Calculated properties

CsCdSbS3 (P21/m) | r2SCAN+rVV10 | principal component of the electric field gradient at the cesium site: -6.41 ×10²¹ V/m² | cesium electric field gradient (EFG) asymmetry parameter: 0.45 | Cs quadrupolar coupling constant C_Q (absolute value): 0.532 MHz | highest ν_NQR(Cs): 0.112 MHz | principal component of the electric field gradient at the cadmium site: 4.58 ×10²¹ V/m² | cadmium electric field gradient (EFG) asymmetry parameter: 0.17
Zr2Au2Ga3 (Cmcm) | r2SCAN | interband imaginary permittivity ε″ at 0.5 eV: 50 | interband imaginary permittivity ε″ at 0.75 eV: 36 | interband imaginary permittivity ε″ at 1 eV: 35 | interband imaginary permittivity ε″ at 1.25 eV: 39 | interband imaginary permittivity ε″ at 1.5 eV: 35 | interband imaginary permittivity ε″ at 2 eV: 28